Calculated properties

Within r²SCAN, cubic ordered VW$_{0.5}$Mo$_{0.5}$ in Fm$\bar{3}$m, #225 is found to have a volume of 14.3 Å³/atom. cubic Ga$_4$Ni$_4$NbTa$_3$ in P$\bar{4}$3m, #215 was studied in HSE06, where its volume equals 15.4 Å³/atom. orthorhombic Ta$_2$Hf$_2$CN$_2$ in Imm2, #44 was studied in r²SCAN, where its volume equals 12.7 Å³/atom. tetragonal AlCu$_2$Pt in P4/mmm, #123 was studied in EAM (force field) (remark: doubtful: it relaxed to a cell whose proportions differ from the given one's by over 8%), where its volume equals 13.2 Å³/atom. Within r²SCAN, orthorhombic Zn$_2$CdSTe$_2$ in Imm2, #44 is found to have a volume of 27.4 Å³/atom. Within rMS-RPBEl, orthorhombic Pd$_5$Mg in Cmmm, #65 ((001)-plane biaxial strain: +1.2%) is found to have a volume of 15.1 Å³/atom. Within optB88-vdW, trigonal MoWTa$_2$Se$_8$ in P3m1, #156 is found to have a volume of 22.2 Å³/atom. HfTaWMo in Cmm2 was studied in PET-OMat-S (machine-learned potential), where its volume equals 17.7 Å³/atom.